Simulation summary

| crystal | symmetry | system | method | PBEsol decomposition energy ΔE_decomp (compound minus competing-phase mixture) [meV atom⁻¹] |
|---|---|---|---|---|
| BaAg2(CN)4 | I4/mmm | compare: mixture | PBEsol against the same mixture | 392 |
| Sr2PdGe2O7 | C2/c | compare: mixture | PBEsol against the same mixture | 39 |